crystal & space group & case & theory & remark & spin-up minus spin-down p occupation in the atom's PAW sphere [electrons] \\
\hline
α-alumina & R$\bar{3}$c & Be incorporated on the Al sublattice (BeAl), charge +2, spin 3/2, about C3 symmetry, nucleus: O with 4 Al at 1.87 to 2.03 Å, 2.47 Å from the atom with the most spin, mean of 3 alike & hybrid DFT (HSE06) & - & 0.125 \\
zircon-type ZrSiO$_4$ & - & Al incorporated on the Si sublattice (AlSi), charge +1, spin 1, about C2 symmetry, nucleus: O with 1 Si at 1.63 Å and 2 Zr at 2.13 to 2.32 Å, 2.79 Å from the atom with the most spin, mean of 2 alike & hybrid DFT (HSE06) & a lower, rearranged state exists & 0.034 \\